## AlCrRhO₆ [P4₂nm]
r²SCAN results
rms vibrational amplitude of oxygen in the c direction at 298 K: 0.060 Å
u_rms of O perpendicular to c at 298 K: 0.068 Å

## Sr2FeCrAsO3 [P4/nmm], at 300 K
r²SCAN results
cubic anharmonic force as a percentage of the harmonic force at classical thermal displacements: 16
four-phonon scattering as a percentage of all scattering of heat-carrying phonons: 7
wave-like tunneling share of κL in percent: 4

## CaB3O5(OH) [Pna21]
r²SCAN results
highest LO frequency of the IR-active modes: 3607 1/cm

## AgCu₂VSe₄ [P4̄2m], at T = 600 K
r²SCAN results
a-axis phonon thermal conductivity κph: 1.7 W/(m·K)
κL along b: 1.7 W/(m·K)
c-axis lattice thermal conductivity: 1.1 W/(m·K)

## LaTiSbO₆ [P312], holes
r2SCAN + spin-orbit coupling results
remark: The holes are so heavy that they may hop rather than move in bands, which the calculation assumes
thermopower S with 1e+18 carriers/cm³ at 600 K: 876 uV/K
thermopower S with 1e+19 carriers/cm³ at 600 K: 678 uV/K
thermopower S with 1e+20 carriers/cm³ at 600 K: 479 uV/K
thermopower S with 1e+21 carriers/cm³ at 600 K: 281 uV/K

## ZnAlAsS [R3m]
r²SCAN results
specific heat cv at 298 K: 0.445 J/g·K

## CsLaCdTe₃ [Cmcm]
r2SCAN+rVV10 results
max. phonon frequency: 167 1/cm
highest zone-centre LO frequency: 167 1/cm
⟨ωph⟩: 87 1/cm
ΘD from the first moment of the phonon DOS: 167 K
maximum phonon gap width Δω_max: 0 1/cm
zero-point vibrational energy (ZPVE): 16.2 meV atom⁻¹

## D022-TiGa₃
r²SCAN results
plasma frequency ωp: 4.8 eV
root-mean-square Fermi velocity: 0.65 ×10⁶ m/s
spin-summed Fermi-level DOS: 0.32 per eV per atom
electron-phonon interaction constant λel-ph: 0.23
transport EPC parameter: 0.25
phonon energy ħω where cumulative λtr(ω) reaches λtr/2: 19 meV

## InAlO₃ [P6₃/mmc], at T = 600 K
r²SCAN results
cutoff frequency for 50% of the phonon heat transport in 100 nm grains: 138 1/cm
cutoff frequency for 90% of the phonon heat transport in 100 nm grains: 374 1/cm

## Y₂ScInS₆ [R3], at T = 300 K
r²SCAN results
a-axis phonon thermal conductivity κph: 2.3 W/(m·K)
κL along b: 2.3 W/(m·K)
c-axis lattice thermal conductivity: 2.6 W/(m·K)

## Ag3Ni2O4 [P63/mmc]
r2SCAN+U results
net spin moment: 0.0 μB per atom

## Pr₄Si₃S₁₂ [R3c], at T = 600 K
r²SCAN results
κ_lat: 0.42 W/(m·K)
isotope-pure lattice thermal conductivity (LTC): 0.42 W/(m·K)
lattice thermal conductivity of a polycrystal with 100 nm grains: 0.42 W/(m·K)
thermal diffusivity of the lattice: 0.24 mm²/s
isochoric heat capacity Cv: 1.76 MJ/(m³ K)
specific-heat-weighted anharmonic phonon linewidth in percent of frequency: 7.1

## CsYCdSe₃ [Cmcm], holes
r2SCAN + spin-orbit coupling results
peak thermoelectric power factor per relaxation time at 300 K: 6.2 ×10¹⁰ W/(m K² s)
peak thermoelectric power factor per relaxation time at 600 K: 14 ×10¹⁰ W/(m K² s)
peak thermoelectric power factor per relaxation time at 900 K: 21 ×10¹⁰ W/(m K² s)

## europium thiosilicate [P2₁/m]
r²SCAN results
remark: has imaginary modes
most negative phonon frequency: -41 1/cm
max. phonon frequency: 564 1/cm
highest zone-centre LO frequency: 564 1/cm

## BiAsSe₃ [P2₁/m], electrons
r2SCAN + spin-orbit coupling results
remark: The undoped crystal's own electrons and holes change the coefficient by 10 μV/K or more up to 10¹⁸ per cm³ at 300 K, up to 10¹⁹ at 600 K and up to 10²⁰ at 900 K, and the second set's often at heavier doping and lower temperature too. Those values, of which some even have their sign reversed, hang on the gap, and on giving electrons and holes the same relaxation time. r2SCAN usually makes a gap too narrow. HSE06 gives these bands a gap of 0.30 eV
thermopower S with 1e+18 carriers/cm³ at 600 K: 24 uV/K
thermopower S with 1e+19 carriers/cm³ at 600 K: -114 uV/K
thermopower S with 1e+20 carriers/cm³ at 600 K: -184 uV/K
thermopower S with 1e+21 carriers/cm³ at 600 K: -50 uV/K

## NaEr(PO₄)F [C2/m], electrons
HSE results
thermopower S with 1e+18 carriers/cm³ at 900 K: -546 uV/K
thermopower S with 1e+19 carriers/cm³ at 900 K: -350 uV/K
thermopower S with 1e+20 carriers/cm³ at 900 K: -166 uV/K

## Ba7Cl2F12 [P-6]
r²SCAN results
powder SHG coefficient: 0.11 pm/V
maximum SHG coefficient d for parallel pump and harmonic polarizations: 0.16 pm/V
Miller's rule coefficient Δ: 0.029 pm/V

## ScCuSi [P6̄2m]
HSE06 + spin-orbit coupling results
intrinsic Seebeck coefficient at 300 K: -9 uV/K
intrinsic Seebeck coefficient at 600 K: -16 uV/K
intrinsic Seebeck coefficient at 900 K: -14 uV/K

## Ba2MnScTe5 [Cmc21], at 300 K
r2SCAN+rVV10 results
remark: metallic, and in good metals electrons carry most of the heat; the lattice part leaves out scattering by electrons, so may be too high
single-grain lattice thermal conductivity κl (a axis, 100 nm grain): 1.3 W/(m·K)
phonon thermal conductivity in the b direction inside one 100 nm grain: 0.37 W/(m·K)
c-axis κph within one 100 nm crystallite: 0.60 W/(m·K)

## lithium scandium pyrophosphate [P2₁], at T = 600 K
r²SCAN results
κ_lat: 1.9 W/(m·K)
isotope-pure lattice thermal conductivity (LTC): 1.9 W/(m·K)
lattice thermal conductivity of a polycrystal with 100 nm grains: 1.7 W/(m·K)
thermal diffusivity of the lattice: 0.67 mm²/s
isochoric heat capacity Cv: 2.83 MJ/(m³ K)
specific-heat-weighted anharmonic phonon linewidth in percent of frequency: 5.4

## Ba₃Fe₂NbO₉ [P3̄m1]
r2SCAN+U results
rms vibrational amplitude of oxygen in the c direction at 298 K: 0.081 Å
u_rms of O perpendicular to c at 298 K: 0.083 Å

## β-PbO2 [P42/mnm], at 600 K
r²SCAN results
median heat-carrier MFP: 12 nm
thermal-conductivity-weighted median phonon group velocity: 2.6 km/s
τ_median of heat-conducting phonons: 4.5 ps

## BaCu4TiO(PO4)4 [P4212]
r²SCAN results
specific heat cv at 298 K: 0.541 J/g·K

## Na₄MgSi₂Se₆ [C2], holes
HSE06 + spin-orbit coupling results
thermopower S with 1e+18 carriers/cm³ at 300 K: 645 uV/K
thermopower S with 1e+19 carriers/cm³ at 300 K: 447 uV/K
thermopower S with 1e+20 carriers/cm³ at 300 K: 256 uV/K
thermopower S with 1e+21 carriers/cm³ at 300 K: 97 uV/K